Calculated properties

At the r²SCAN level, a Pt interstitial defect in wurtzite gallium nitride (P6<sub>3</sub>mc, No. 186) (q = +4) (remark: such values missed their lab check, which had only other elements) shows an initial-state Ga 2p binding-energy shift from the perfect crystal (mean over 2 atoms 2.4 Å from the defect's centre, the lower in value of 2 sorts there) of 2.45 eV, an initial-state Ga 2p binding-energy shift from the perfect crystal (one atom 2.4 Å from the defect's centre, the higher in value of 2 sorts there) of 2.66 eV, an initial-state Ga 2p binding-energy shift from the perfect crystal (mean over 2 atoms 2.8 Å from the defect's centre) of 1.53 eV, an initial-state Ga 2p binding-energy shift from the perfect crystal (one atom 2.9 Å from the defect's centre) of 1.69 eV and an initial-state Ga 2p binding-energy shift from the perfect crystal (mean over 2 atoms 3.7 Å from the defect's centre) of 1.38 eV.